crystal & theory & remark & harmonic ΔG_ads at 200 °C, 10 Pa [eV] & harmonic ΔG_ads at 300 °C, 10 Pa [eV] & harmonic ΔG_ads at 400 °C, 10 Pa [eV] \\
\hline
adsorbed AlBr2I on the Al-terminated ZrAl3(110) slab in the D0₂₃ structure & r2SCAN+rVV10//rev-vdW-DF2 & the same calculation in rev-vdW-DF2 missed its lab check on binding energies & -1.22 & -0.95 & -0.69 \\